{"compound": "InF3 (01-12)", "system": "ligand transfer F* + GeCl4 → Cl* + GeFCl3, which hands Cl to a top In atom (originally bonded to 6 F), 1.17 nm² cell", "method": "HSE06-D3(BJ)//r2SCAN+rVV10", "remark": "not checked against measurements", "energy of the most strongly bound state found (relative to the separated reactants) [eV]": -0.98, "reaction energy (from the most strongly bound state found to the separated products) [eV]": 0.71}